Calculated properties

With PBEsol, we obtain for a sheet of VCrCl6 (+1% uniaxial strain in its plane, at right angles to a shortest lattice vector, other dimensions held) (remark: doubtful: a control may not isolate what it is meant to, or may not be quite as described) an electron affinity (EA) of 5.74 eV.